[PBEsol+D3] Bi4Sb4Se6Te5S (Pm) (remark: doubtful: it includes the strain energy of another functional's geometry): energy relative to the composition-weighted average of Bi2Sb2Se3Te3 and Bi2Sb2Se3S3 in their R3m forms = -3.187 meV atom⁻¹
[PBE+D3(BJ)] Bi2Sb2Se3TeS2 (Pm): energy relative to the composition-weighted average of Bi2Sb2Se3Te3 and Bi2Sb2Se3S3 in their R3m forms = 4.446 meV atom⁻¹